Calculated properties

| Compound | Method | Remark | Result |
|---|---|---|---|
| O_i in a-Ga-Zn-O (Ga:Zn = 1:2) | DD-PBE0 | a learned potential made the glass; not checked against measurements; it may sooner change its charge at most sites; a lower hop is often missed | standard deviation over sites of the lowest single-hop barrier (charge 0, the O-O bond passes to another pair of O) 0.36 eV |
| F interstitial in amorphous InGaZnO4 | HSE06 (relaxed in HSE06) | a learned potential made the glass; not checked against measurements; a lower hop is often missed; one hop doesn't show how mobile it is | standard deviation over sites of the lowest single-hop barrier (charge -1, F moves to another place) 0.38 eV |
| oxygen vacancy in amorphous mixed In–Al oxide, metal ratio In:Al = 2:1 | DD-PBE0 | a learned potential made the glass; not checked against measurements; in r2SCAN it would probably ionise first at most sites; a larger cell would probably lower r2SCAN's barrier at most sites | standard deviation over sites of the lowest single-hop barrier (charge 0, the vacancy moves) 1.08 eV |
| V_O in amorphous Ga-Sn-Zn-O (Ga:Sn:Zn = 1:2:4 at. ratio) | HSE06 (relaxed in HSE06) | a learned potential made the glass; not checked against measurements | standard deviation over sites of the lowest single-hop barrier (charge +2, the vacancy moves) 0.36 eV |
| interstitial F in a non-crystalline In-Ga-Zn mixed oxide (In:Ga:Zn = 1:3:6 by moles of metal) | DD-PBE0 | a learned potential made the glass; not checked against measurements; a lower hop is often missed; one hop doesn't show how mobile it is | standard deviation over sites of the lowest single-hop barrier (charge -1, F moves to another place) 0.48 eV |
| interstitial F in amorphous In-Ga oxide (In:Ga = 3:1) | HSE06 | a learned potential made the glass; not checked against measurements; a lower hop is often missed; one hop doesn't show how mobile it is | standard deviation over sites of the lowest single-hop barrier (charge -1, F moves to another place) 0.43 eV |
| Cl interstitial in amorphous Ga2O3 | HISS | a learned potential made the glass; not checked against measurements; a lower hop is often missed; one hop doesn't show how mobile it is | standard deviation over sites of the lowest single-hop barrier (charge -1, Cl moves to another place) 0.72 eV |
| interstitial Cl in amorphous In-Ga-Zn oxide (In:Ga:Zn = 3:2:1) | r2SCAN | a learned potential made the glass; not checked against measurements; a lower hop is often missed; one hop doesn't show how mobile it is | standard deviation over sites of the lowest single-hop barrier (charge -1, Cl moves to another place) 0.58 eV |
| interstitial H in amorphous In-Ti oxide (In:Ti = 5:1) | DD-PBE0 | a learned potential made the glass; not checked against measurements; only 6 of 18 sites gave a value | standard deviation over sites of the lowest single-hop barrier (charge -1, from H on metal to a hydroxyl) 0.39 eV |
| Cl on O's site in amorphous Ga-Zn oxide (Ga:Zn = 5:1) | r2SCAN | a learned potential made the glass; not checked against measurements; a lower hop is often missed; one hop doesn't show how mobile it is | standard deviation over sites of the lowest single-hop barrier (charge +1, Cl moves to another place) 0.98 eV |
| oxygen vacancy in amorphous mixed In–La oxide, metal ratio In:La = 5:1 | HISS | a learned potential made the glass; not checked against measurements | standard deviation over sites of the lowest single-hop barrier (charge +2, the vacancy moves) 0.32 eV |
| two H sitting in one O vacancy of amorphous In-Ga-Zn oxide having In:Ga:Zn = 3:1:2 | HISS | a learned potential made the glass; not checked against measurements; a larger cell would probably lower r2SCAN's barrier at most sites | standard deviation over sites of the lowest single-hop barrier (charge 0, from two H on metals to H2) 0.31 eV |